{"formula": "FeNiTi₂O₆", "sg": "R3", "xc": "PBEsol", "highest spin magnetic moment among all atomic sites [μ_B]": 3.650}
{"formula": "Zn₃CdCl₈", "sg": "R3̄m", "xc": "LDA", "conduction-band effective mass [m₀]": 0.33}